DFT results

reaction CH4* → CH3* + H* on Al/Ni-terminated NiAl(110) precovered with 5.3 CH3 per nm², slab area 0.94 × 10⁻¹⁴ cm² per cell by optB88-vdW//rev-vdW-DF2 (remark: not checked against measurements) => reaction energy (each species adsorbed separately) 0.67 eV
CH₂CCH₂(ads) → CH₂CCH(ads) + H(ads) on Al-terminated θ-phase CuAl₂(001) by optB88-vdW//rev-vdW-DF2 (remark: not checked against measurements) => reaction energy (each species adsorbed separately) 0.18 eV